DFT results

compound  space group  functional  remark  result  measured
In4NP2As  Pmm2  r2SCAN  -  density 5.406 g/cm³; mean distance to the nearest neighbour 2.445 Å; lattice constant a 4.061 Å; lattice constant b 4.067 Å; lattice constant c 11.35 Å; mean distance from the In site to its first shell of neighbours 2.459 Å  -
HfTaCSb  P-6m2  r2SCAN  -  density 12.40 g/cm³; mean distance to the nearest neighbour 2.423 Å; lattice constant a 3.411 Å; lattice constant c 13.11 Å; mean distance from the Ta site to its 3 nearest neighbours 2.240 Å  -
TlKHgTe  F-43m  HSE06  -  density 6.835 g/cm³; mean distance to the nearest neighbour 3.560 Å; lattice constant a 8.221 Å; mean distance from the Tl site to its 8 nearest neighbours 3.560 Å  -
tetragonal OsAgO<sub>4</sub>  I-4  PBEsol  doubtful  density 5.129 g/cm³; lattice constant a 6.490 Å; lattice constant c 5.566 Å; mean distance from the Os site to its 4 nearest neighbours 1.754 Å  -
cubic HfPdAgZn  F-43m  r2SCAN  -  density 11.42 g/cm³; mean distance to the nearest neighbour 2.786 Å; lattice constant a 6.435 Å; mean distance from the Zn site to its 8 nearest neighbours 2.786 Å  -
layered perovskite NaLaTiO<sub>4</sub>  -  HSE06  -  density 4.903 g/cm³; mean distance to the nearest neighbour 2.052 Å; lattice constant a 3.858 Å; lattice constant c 12.46 Å; mean distance from the Na site to its 4 nearest neighbours 2.217 Å  a = 3.8 Å
orthorhombic Sn<sub>4</sub>SiGe<sub>5</sub>  Imm2  r2SCAN  -  density 5.291 g/cm³; mean distance to the nearest neighbour 2.565 Å; lattice constant a 4.236 Å; lattice constant b 4.249 Å; lattice constant c 30.20 Å; mean distance from Si to its 4 nearest neighbours 2.485 Å  -
SrFeIrP2  I-4m2  r2SCAN  -  density 7.467 g/cm³; mean distance to the nearest neighbour 2.471 Å; lattice constant a 3.876 Å; lattice constant c 11.77 Å; mean distance from the Ir site to its 4 nearest neighbours 2.276 Å  -